Computed values

We ran HSE06 on 4H-germanium carbide and found that its lattice constant a is 3.221 Å, its lattice constant c is 10.55 Å, its density is 5.930 g/cm³, its mean distance to the nearest neighbour is 1.973 Å and its mean distance from Ge to its 4 nearest neighbours is 1.974 Å.
We ran PBEsol on LaPd$_8$In$_2$ (space group P-1) and found that its lattice constant a is 4.140 Å, its lattice constant b is 6.481 Å and its lattice constant c is 7.489 Å.
We ran r2SCAN on Rb$_5$AgO$_2$S (space group P4/mmm) and found that its lattice constant a is 5.504 Å, its lattice constant c is 9.448 Å, its density is 3.476 g/cm³, its mean distance to the nearest neighbour is 2.607 Å and its mean distance from Rb to its 2 nearest neighbours is 2.770 Å.
When CaPtAl (space group P4/nmm) is calculated with r2SCAN, the lattice constant a is 4.242 Å and the lattice constant c is 7.011 Å.
Experimentally, NpNi2Si2 (I4/mmm) has a = 3.935, c = 9.466 Å (ThCr2Si2 type). When NpNi$_2$Si$_2$ (space group I4/mmm) is calculated with PBEsol, the lattice constant a is 3.869 Å and the lattice constant c is 9.613 Å.
When substitutional Pt on the Fe site (Pt$_{\mathrm{Fe}}$) in CaMnFeSi$_2$ (space group I-4m2) (1 of 5 replaced) is calculated with r2SCAN, the lattice constant a is 3.899 Å, the lattice constant c is 10.52 Å, the mean distance from the doped site to its 4 nearest neighbours is 2.432 Å and the change in volume per atom is 1.278 %.
When Sn$_2$PtSe$_6$ (space group P-31m) is calculated with r²SCAN+rVV10, the lattice constant a is 6.546 Å, the lattice constant c is 6.126 Å, the density is 6.619 g/cm³, the mean distance to the nearest neighbour is 2.562 Å and the mean distance from Sn to its 6 nearest neighbours is 2.709 Å.
In the lab, AmO2 (Fm-3m) shows a = 5.38 Å (fluorite, 298 K). We ran PBEsol on fluorite americium(IV) oxide and found that its lattice constant a is 5.328 Å.
When substitutional Br on the S site (Br$_{\mathrm{S}}$) (4-fold site) in V$_3$S$_4$ (trivanadium tetrasulfide) (space group P6$_3$/m) (12.5% Br substitution) is calculated with r2SCAN, the lattice constant a is 9.275 Å, the lattice constant c is 3.223 Å, the mean distance from the doped site to its 4 nearest neighbours is 2.604 Å and the change in volume per atom is 2.379 %.
When Fe$_4$Co$_3$PtNi$_2$ (space group Amm2) is calculated with PBEsol, the lattice constant a is 3.510 Å, the lattice constant b is 3.599 Å, the lattice constant c is 17.81 Å, the density is 10.52 g/cm³, the mean distance to the nearest neighbour is 2.474 Å and the shortest distance between two atoms is 2.452 Å.
We ran PBEsol on CoPt$_2$Ni$_4$ (space group C2/m) and found that its lattice constant a is 8.459 Å, its lattice constant b is 2.614 Å, its lattice constant c is 7.574 Å, its density is 13.60 g/cm³, its mean distance to the nearest neighbour is 2.485 Å and its β of the conventional cell is 94.57 °.
We ran PBEsol on substitutional P on the O site (P$_{\mathrm{O}}$) (4-fold site) in ZnVO$_3$ (space group Cmcm) (1 of 18 replaced) and found that its lattice constant a is 5.418 Å, its lattice constant b is 10.24 Å, its lattice constant c is 5.221 Å, its mean distance from the doped site to its 4 nearest neighbours is 2.276 Å and its change in volume per atom is 4.726 %.
We ran r2SCAN on substitutional Ta on the W site (Ta$_{\mathrm{W}}$) in NbW$_3$CN$_3$ (space group P-6m2) (1 of 9 replaced) and found that its lattice constant a is 5.817 Å, its lattice constant c is 2.847 Å, its mean distance from the doped site to its 6 nearest neighbours is 2.205 Å and its change in volume per atom is 0.539 %.
We ran PBEsol on substitutional Fe on the Pt site (Fe$_{\mathrm{Pt}}$) in PtCu$_3$ (space group Pm-3m) (11.1% Fe substitution) and found that its lattice constant a is 3.659 Å, its mean distance from the doped site to its 12 nearest neighbours is 2.558 Å and its change in volume per atom is -0.593 %.
We ran r2SCAN on substitutional In on the Al site (In$_{\mathrm{Al}}$) in LiMoOsAl (space group F-43m) (1 of 8 replaced) and found that its lattice constant a is 6.066 Å, its mean distance from the doped site to its 8 nearest neighbours is 2.672 Å and its change in volume per atom is 1.334 %.
We ran HSE06 on substitutional O on the F site (O$_{\mathrm{F}}$) in AuAgF$_6$ (space group P312) (1 of 18 replaced) and found that its lattice constant a is 5.350 Å, its lattice constant c is 5.138 Å, its mean distance from the doped site to its nearest neighbour is 1.919 Å and its change in volume per atom is -2.719 %.